rhombohedral Sr$_{4}$NiO$_{6}$ in No. 167, T/K = 300 by r²SCAN+U → lattice thermal conductivity (a) 4.1 W/(m K), lattice thermal conductivity (b) 4.1 W/(m K), lattice thermal conductivity (c) 4.8 W/(m K)
orthorhombic Sr$_{4}$RhTaO$_{8}$ in No. 65, negative charge carriers (e⁻) by r²SCAN + spin-orbit coupling → highest power factor over relaxation time (with a coefficient of at least 100 microvolt per K, 900 K) 26 ×10¹⁰ W/(m K² s)